First-principles data

- ZrPt (Cmcm): DFT (r2SCAN) Zr 4d orbital occupancy per atom 2.9, Zr 4d-band center vs. E<sub>F</sub> (occupied states) -2.79 eV, Pt 5d orbital occupancy per atom 8.9, Pt 5d-band center vs. E<sub>F</sub> (occupied states) -4.10 eV